| Compound | Functional | Remark | E$_{TS}$ − E$_{IS}$, with the adsorbed reactant as initial state [eV] | Energy of the activated complex relative to the reactant in the gas phase [eV] |
|---|---|---|---|---|
| CH$_3$CCH(a) → CH$_3$CC(a) + H(a) on the Mo(111) facet | r2SCAN+rVV10//rev-vdW-DF2 | the same calculation in rev-vdW-DF2 missed its lab check | 0.56 | -2.94 |